Simulation summary

Task: estimate the DFT (PBEsol) result for Cd substituting for Li in layered LiCoO2 (R-3m) (1 in 7).
Answer: lattice constant a 2.860 Å, lattice constant c 14.28 Å, mean distance from the doped site to its 6 nearest neighbours 2.210 Å and change in volume per atom 6.795 %